Calculated properties

Q: What does PBEsol on r²SCAN+rVV10 geometries give for a free-standing (001) film of 6 cation layers cut from anatase (I41/amd) TiO2 (2×2 cell, with 6 HF taken up on each face per 57 Å² cell) (remark: not checked against measurements; these methods wrongly put other TiO2 phases below rutile)?
A: The excess energy over bulk rutile (space group P42/mnm) and isolated HF at 0 K is -419.9 meV per cation and the energy of the bulk counterpart above bulk rutile (P42/mnm) is -63.4 meV per cation.